First-principles data

formula  space group  system  functional  remark  result
Nb3In  Pm-3n  -  WC  -  electronic density of states near the Fermi level (within about 0.4 eV) 1.346 states/eV per atom
Pd8Ga2Ge  Immm  neutral Ga-on-Pd antisite (next to 2 Ga, 2 Ge and 8 Pd), 33-atom cell  DFT-HSE06  -  electronic density of states near the Fermi level (within about 0.4 eV) 0.259 states/eV per atom
monoclinic Al12Nb3Ta  #10  neutral antisite Ta on the Al sublattice (TaAl) (site 3 of 6), periodic cell with 32 atoms  BEEF-vdW  -  electronic density of states near the Fermi level (within about 0.4 eV) 0.281 states/eV per atom
cubic CaGeLi2  #225  neutral interstitial Li (Li_i), periodic cell with 64 atoms  DFT-PBEsol  -  electronic density of states near the Fermi level (within about 0.4 eV) 0.183 states/eV per atom
tetragonal As2CoPd2Rh  #115  Fe-on-Pd substitution (FePd), 1 of 8 replaced  WC  -  electronic density of states near the Fermi level (within about 0.4 eV) 0.415 states/eV per atom; spin polarisation near the Fermi level -33.43 %; net spin magnetisation per cell 2.488 Bohr magnetons; largest atomic spin magnetic moment 2.787 Bohr magnetons
tetragonal Co8NbTa3  #115  Mo-on-Ta substitution (MoTa) (next to 12 Co and 4 Ta), 1 of 6 replaced  MS-B86bl  -  electronic density of states near the Fermi level (within about 0.4 eV) 1.110 states/eV per atom; spin polarisation near the Fermi level -2.41 %; net spin magnetisation per cell 23.34 Bohr magnetons; largest atomic spin magnetic moment 1.363 Bohr magnetons
SnPtTe4  P-1  -  r2SCAN+rVV10  -  electronic density of states near the Fermi level (within about 0.4 eV) 0.207 states/eV per atom
L12 Fe3Pt  #221  vanadium-on-Fe substitution, 1 of 24 replaced  DFT-PBEsol  doubtful  electronic density of states near the Fermi level (within about 0.4 eV) 1.216 states/eV per atom; spin polarisation near the Fermi level -23.75 %; net spin magnetisation per cell 58.2 Bohr magnetons; largest atomic spin magnetic moment 2.650 Bohr magnetons
trigonal S3Se3Sn2Ta  #156  Br-on-Se substitution (BrSe) (site 1 of 3), 8.33% Br doping  HSE06+D3(BJ)  -  electronic density of states near the Fermi level (within about 0.4 eV) 0.260 states/eV per atom
rhombohedral AgBa2Sr  #160  neutral vacant Ba site (VBa) (3-fold site), periodic cell with 28 atoms  HSEsol  -  electronic density of states near the Fermi level (within about 0.4 eV) 1.018 states/eV per atom
triclinic Au11PtSr  #2  neutral vacant Au site (VAu) (site 7 of 7), periodic cell with 26 atoms  DFT-PBEsol  -  electronic density of states near the Fermi level (within about 0.4 eV) 0.294 states/eV per atom
RhAl2Cu2  P4/m  -  DFT-HSE06  -  electronic density of states near the Fermi level (within about 0.4 eV) 0.235 states/eV per atom